Compound	System	Method	Remark	Electron affinity [eV]
GeBr2	sheet	r2SCAN	-	4.07
PtSnSe<sub>4</sub>	sheet	PBEsol	-	4.66
antimony trisulfide	sheet, biaxial strain ε<sub>∥</sub> = +0.75%	HSE06@PBE	-	3.98
cadmium chloride	sheet	SCAN	-	3.76
antimony sulfobromide	sheet	rev-vdW-DF2	-	5.77
SnSe2	sheet, +1.2% biaxial strain in its plane	revPBE	-	5.22
Hf<sub>3</sub>SSe<sub>3</sub>Te<sub>2</sub>	sheet	optB88-vdW	doubtful	4.93
MoSeTe	sheet	RPBE	doubtful	3.48
BiSbSe<sub>3</sub>	sheet	PBEsol	-	5.01
SnSSe	sheet	HSE06@PBE	doubtful	5.21
thallium gallium disulfide	sheet, biaxial strain ε<sub>∥</sub> = +1%	LDA	doubtful	5.55
WSeTe	sheet, +1.5% uniaxial strain along a shortest lattice vector	LDA	doubtful	4.11
MnRuCl<sub>6</sub>	sheet	AM05	doubtful	5.66
CdSnO<sub>2</sub>	sheet	HSE06@PBE	doubtful	1.94
indium sulfide	sheet, fixed Sb<sub>2</sub>S<sub>3</sub> cell	PBE+D4	-	4.44
hafnium nitride bromide	sheet	HSE06	-	3.70
Ga<sub>2</sub>SbAsSe<sub>3</sub>Te<sub>3</sub>	sheet	LDA	doubtful	5.26
TiSeTe	sheet	HSE06	-	5.06
GST124	sheet, uniaxial strain of +1% in the sheet plane, transverse to the shortest primitive vector	PBEsol	doubtful	4.26
ordered Mg<sub>0.5</sub>Cd<sub>0.5</sub>Cl<sub>2</sub>	sheet	HSE06	-	3.02
ordered GaSe<sub>0.75</sub>S<sub>0.25</sub>	sheet	HSEsol	-	3.49
TiHf<sub>2</sub>Se<sub>6</sub>	sheet	r2SCAN	-	5.33
GeBi2SeTe3	sheet	HSE06	doubtful	5.22
PtSeTe	sheet	LDA	doubtful	4.86
lead(II) oxide	sheet	HSE06@PBE	-	2.23
arsenic trisulfide	sheet	vdW-DF2	-	3.86
Pb<sub>3</sub>CaI<sub>8</sub>	sheet, biaxial strain ε<sub>∥</sub> = +1.5%	r²SCAN+rVV10	-	3.61
BiInSe2Te	sheet, -1% biaxial strain in its plane	revPBE+D3	doubtful	4.71
Bi<sub>2</sub>Se<sub>2</sub>Te	sheet	HSE06@PBE	-	4.44
aluminum monoselenide	sheet	PBEsol	-	3.94
BiSnSbTe<sub>4</sub>	sheet, uniaxial strain of +1% in the sheet plane, transverse to the shortest primitive vector	HSE06@PBE	-	4.32
GeBi2Se2Te2	sheet	HSE06	doubtful	5.33